Computed values

When Mg at the Σ13 (510)[001] symmetric tilt grain boundary in fcc Al (Al substitutional site, 2.3 Å off the boundary plane, 1 solute/1.22 nm²) is calculated with r²SCAN (remark: this method missed its lab check), the segregation energy ΔE_seg from a bulk Al substitutional site (negative if bound) is -0.12 eV.